First-principles data

Cs₂Ac₂SeS₃ (Pm, monoclinic), uniaxial [100] strain of +1.6%
functional: PBEsol+SOC
calculated band gap: 2.30 eV

Heusler TaNi₂Ga
functional: r2SCAN+rVV10
calculated band gap: 0.00 eV

Pb₅S₂Se₃ (R3m, rhombohedral)
functional: TM
calculated band gap: 0.71 eV

AuGaSe₂ (P-4m2, tetragonal)
functional: MS2
calculated band gap: 0.00 eV

Zr₂VMn (R-3m, rhombohedral)
functional: hybrid DFT (HSE06)
calculated band gap: 0.00 eV

LiCdIrH₆ (F-43m, cubic)
functional: hybrid DFT (HSE06)
calculated band gap: 4.41 eV

Cu3Au-type MnNi₃, uniaxial [110] strain of +2%
functional: rVV10+SOC
calculated band gap: 0.00 eV
experiment: unstrained MnNi3 (ordered fcc, Pm-3m): band gap = 0 eV (metallic, no gap)

3R-niobium diselenide (R3m, rhombohedral), +0.5% equibiaxial strain in (0001)
functional: HSE12s
calculated band gap: 0.00 eV
experiment: unstrained NbSe2 (P63/mmc): band gap = 0 eV (a metal, no gap)

Sr₂MnO₂Cl₂ (I4/mmm, tetragonal)
functional: PBEsol+DMFT
calculated band gap: 2.41 eV

Be₂Zn₃CdSe₂Te₄ (C2, monoclinic), uniaxial ε_[100] = +2%, ε⊥ = 0
functional: optB88-vdW+U
calculated band gap: 1.24 eV

ZrTaAlC (Cm, monoclinic)
functional: DFT-PBEsol
calculated band gap: 0.00 eV

ZnRh₂NiC (P4/mmm, tetragonal)
functional: LDA (VWN)
calculated band gap: 0.00 eV

Mg₃BeN₂O (P4/mmm, tetragonal)
functional: hybrid DFT (HSE06)
calculated band gap: 2.32 eV

AlBAs₂ (R3m, rhombohedral), pressurized to 10 GPa
functional: hybrid DFT (HSE06)
calculated band gap: 0.89 eV

Ti2GaN (P63/mmc), on the lattice of Ti2AlN
functional: DFT (LDA)
calculated band gap: 0.00 eV

Li₆S₂Se (I4/mmm, tetragonal)
functional: hybrid DFT (HSE06)
calculated band gap: 4.09 eV

NaNdSe₂ (R-3m, rhombohedral)
functional: hybrid DFT (HSE06)
calculated band gap: 2.49 eV

zinc-blende BeS (F-43m), -1% uniaxial strain along [110]
functional: WC
calculated band gap: 2.88 eV
experiment: unstrained BeS (F-43m): band gap = 5.5 eV

YZrIr₂Al (F222, orthorhombic)
functional: HISS
calculated band gap: 0.00 eV

MnNi2AuN (P4/mmm)
functional: hybrid DFT (HSE06)
calculated band gap: 0.00 eV

27R-SiC (R3m), -1% uniaxial strain along [0001]
functional: DD-r2SCANH
calculated band gap: 3.24 eV
experiment: unstrained SiC (3C): band gap = 2.3 eV (indirect; same value listed for 0 K and room temperature)

Be₂CuAlTe₄ (I-42m, tetragonal), pressurized to 4.5 GPa
functional: DFT-PBEsol
calculated band gap: 1.35 eV

zirconium disulfide (Pbca, orthorhombic)
functional: hybrid DFT (HSE06)
calculated band gap: 1.83 eV
experiment: ZrS2 (P-3m1): band gap = 1.68 eV (n-type)

Cs₃SeO₄F (P-43m, cubic)
functional: DD-RSH-CAM
calculated band gap: 9.07 eV